Computed values

* Zn₂Rh₂KB in P4/mmm, no. 123: r²SCAN volume 17 Å^3/atom
* IrYAs in Pnma, no. 62: r²SCAN heat of formation -1.1 eV atom⁻¹
* VCdAgO₄ in Cmcm, no. 63: r²SCAN shear modulus μ 32.6 GPa, modulus of elasticity in tension 89 GPa
* Ru₃SrB₂ in P6/mmm, no. 191: r²SCAN heat of formation -0.2 eV atom⁻¹